First-principles data

Within ωB97M-V/SMD//B3LYP-D4 with no outer waters, aqueous [Zr(C3H2O4)(OH)(H2O)4]⁺ (distorted pentagonal bipyramidal, singlet, ligand bound by 2 carboxyl O; ligand, in any protonation state: malonate) is found to have a HOMO eigenvalue of -10.228 eV, a LUMO eigenvalue (state may have diffuse character) of 0.439 eV, a solvation energy from a continuum solvent model of -508.1 kJ/mol and a molecular dipole moment referenced to the center of mass of 27.54 D.
the aqueous species TiF2(OH)2(H2O)2⁻ (spin-1/2, in a distorted octahedral environment) was studied in ωB97M-V/SMD//B3LYP-D4 with no outer waters, where its HOMO eigenvalue equals -6.906 eV, its LUMO eigenvalue (state may have diffuse character) equals 0.648 eV, its solvation energy from a continuum solvent model equals -401.9 kJ/mol and its molecular dipole moment referenced to the center of mass equals 15.29 D.